AuZn2Ag (space group P4/mmm, #123) / LDA / density of states within about 0.2 eV of the Fermi level 0.239 states/eV per atom / mean Fermi velocity 13.67 10⁵ m/s / shear modulus (Hill average) 38.43 GPa / Young's modulus (Hill average) 106.6 GPa / elastic constant C11 169.8 GPa / elastic constant C12 152.1 GPa
Fe3Co2Ni7 (space group C2), +2% biaxial strain in the (001) plane / PBEsol / longest distance from Ni to its first shell of neighbours 2.528 Å / strain normal to the (001) plane -1.058 %
Na2PbSiSe4 (space group I-42m, #121) / PET-OMat-S (machine-learned potential) / energy of formation -0.74 eV/atom
MgGe2O5 (space group P-1) / PBEsol / energy of formation -2.05 eV/atom
MgV5O12 (space group C2), +1% uniaxial strain along [100] / HSE06 / largest spin moment on one atom 2.177 μB / energy relative to the unstrained cell 0.333 meV/atom / uniaxial stress, positive in tension 0.778 GPa
Fe3As2O8 (space group P-1, #2), (001) in-plane biaxial strain of -1% / PBEsol / volume 12.1 Å³/atom
Co2ZrSi2 (space group I4/mmm) / LDA / density of states within about 0.2 eV of the Fermi level 0.513 states/eV per atom
BiSb3Se3 (space group R-3m, #166) / optPBE-vdW / density of states within about 0.4 eV of the Fermi level 0.110 states/eV per atom